Simulation summary

| crystal | case | method | remark | result |
|---|---|---|---|---|
| Co substituting for Si at the coherent interface of C54 TiSi2(001) with O-terminated α-quartz SiO2(0001) | substituting for Si 1.3 Å from the interface plane, one solute atom per 0.59 nm², matched at 1:1 surface cells, rotated by 0.1°, SiO2 strained by -2.9% and -3.4%, with a the shortest axis and c the longest | r2SCAN | not checked against measurements; an idealized interface, with no sites tried inside the SiO2 | segregation energy from a substitutional site in bulk TiSi2 (negative if bound) -1.39 eV |
| (101) surface of α-cristobalite SiO2 with 4.9 Q³ silanols/nm² | band of the bend of OH bonded to Hf and Ta (mixed with the Ta-O stretch of OH bonded to Ta; bend of OH bonded to Ta; the higher in wavenumber of 2 such; 2 modes per cell) at the reacting site after the step Ta-O-H* + HfCl4 → Ta-O-HfCl3* + HCl (earlier: TaCl5 binds at O-H and loses Cl as HCl, then H2O replaces the grafted group's Cl with OH, releasing HCl (four times)), cell area 1.6 nm² | r²SCAN+rVV10 | such values missed their lab check in r2SCAN+rVV10; the product may have lower forms | harmonic wavenumber (intensity-weighted mean) 789 cm-1 |
| the gas-phase silylation IrCl3 + SiH2Cl2 → Ir(SiHCl2)Cl2 + HCl | - | PW6B95-D3(BJ)//ωB97X-D3(BJ) | not checked against measurements; strong spin-orbit coupling is left out | reaction enthalpy at 298 K -91.9 kJ/mol |
| Mn_Al substitution at the CSL Σ7 (321)[-111] symmetric tilt boundary in NiAl (CsCl structure) | solute swapped for an Al atom 2.1 Å from the plane of the boundary, one per 0.92 nm² of boundary area | r2SCAN | not checked against measurements | segregation energy from a substitutional site in bulk NiAl (negative if bound) -0.12 eV |